Computed values

We ran PET-MAD on the (100) surface of Sr₄Zn₂SiSb₃ (Cm) and found that its transition-state energy for splitting NH3 by a learned potential, which relaxed the structures is 0.35 eV, its adsorption energy of whole NH3 by a learned potential, which relaxed the structures is -0.71 eV and its energy of NH3's fragments side by side by a learned potential, which relaxed the structures is -0.89 eV. We ran PET-MAD on the (001) surface of Th₂Zn₃Sb₃N₂ (Imm2) and found that its transition-state energy for splitting NH3 by a learned potential, which relaxed the structures is 1.14 eV, its adsorption energy of whole NH3 by a learned potential, which relaxed the structures is -0.91 eV and its energy of NH3's fragments side by side by a learned potential, which relaxed the structures is 0.18 eV. We ran PET-MAD on the (100) surface of Ba2ZnSb2 (Ibam) and found that its transition-state energy for splitting NH3 by a learned potential, which relaxed the structures is 0.87 eV, its adsorption energy of whole NH3 by a learned potential, which relaxed the structures is -0.61 eV and its energy of NH3's fragments side by side by a learned potential, which relaxed the structures is 0.32 eV.